Formula & Theory & Remark & BDE at 0 K [eV] \\
\hline
gas-phase dissociation Ti(NEtMe)3 → Ti(NEtMe)2 + NEtMe & PBE0-D3(BJ)//ωB97X-D3(BJ) & not checked against measurements & 3.37 \\